DFT results

Q: What does DFT-r2SCAN give for discandium carbide (space group P6₃/mmc)?
A: The mean atomic volume is 18.0 A^3/atom.

Task: estimate the DFT-r2SCAN result for Mn3Co4As (space group I4/mmm).
Answer: mean atomic volume 11.6 A^3/atom

Task: estimate the r²SCAN+U result for CoPO4 (space group Pc).
Answer: mean atomic volume 14.4 A^3/atom

Q: What does r²SCAN+U give for the lithium iron oxide LiFe₃O₄ (space group P-1)?
A: The mean atomic volume is 9.5 A^3/atom.

Task: estimate the r²SCAN+U result for the cesium cobalt fluoride Cs₂CoF₄ (space group I4/mmm).
Answer: mean atomic volume 18.9 A^3/atom

Q: What does DFT-r2SCAN give for the yttrium chromium neptunium oxide YCrNpO₆ (space group P-31c)?
A: The mean atomic volume is 13.0 A^3/atom.

Task: estimate the DFT-r2SCAN result for Mn4GeS8 (space group F222).
Answer: mean atomic volume 20.2 A^3/atom

Task: estimate the DFT-r2SCAN result for GaTi4Se8 (space group F-43m).
Answer: mean atomic volume 22.2 A^3/atom

Task: estimate the DFT-r2SCAN result for KPdCl2F (space group P4/mmm).
Answer: mean atomic volume 20.9 A^3/atom

Q: What does DFT-r2SCAN give for Ba4AmO5 (space group I4)?
A: The mean atomic volume is 20.3 A^3/atom.

Task: estimate the DFT-r2SCAN result for Nb2VRh (space group P42/mmc).
Answer: mean atomic volume 16.0 A^3/atom

Task: estimate the DFT-r2SCAN result for Cr₂CoIr intermetallic (space group Pmm2).
Answer: mean atomic volume 12.8 A^3/atom